Simulation summary

Formula, System, Theory, Remark, ¹¹⁵In nuclear quadrupole coupling constant (C_Q) [MHz]
amorphous InGaZnO4 (cooled at 270 K/ps), "In atom (bonded to 6 O; 3.94 Å from the defect) at an O vacancy (charge +2; the missing O was bonded to 1 In, 1 Ga and 1 Zn; nearest metals Zn at 2.0 Å, In at 2.3 Å, Ga at 2.5 Å, Zn at 3.1 Å and In at 3.3 Å)", HSE06 on r²SCAN geometries, "such values missed their lab check, which had only other elements; a learned potential made the glass", 159